We ran r2SCAN on trigonal CMn2 (P-3m1) and found that its elastic stiffness constant C12 is -8.65 GPa, its elastic stiffness constant C13 is 44.74 GPa, its elastic stiffness constant C33 is 328.6 GPa, its elastic stiffness constant C44 is 50.32 GPa, its largest local magnetic moment (spin contribution) is 2.645 μ_B and its Voigt-Reuss-Hill Poisson ratio ν_VRH is 0.202.
When cubic FeIrMnGa (F-43m) is calculated with PBEsol, the elastic stiffness constant C12 is 180.4 GPa, the elastic stiffness constant C44 is 137.1 GPa, the largest local magnetic moment (spin contribution) is 2.858 μ_B and the Voigt-Reuss-Hill Poisson ratio ν_VRH is 0.340.